Calculations on Tb2SiCl2 in P-3m1 with r2SCAN+rVV10 yield a V/N of 26.1 Å³/atom.
With r²SCAN, we obtain for a random alloy of Bi<sub>1.5</sub>Y<sub>0.5</sub>Ir<sub>2</sub>O<sub>7</sub> in Fd-3m, #227 a V/N of 12.4 Å³/atom.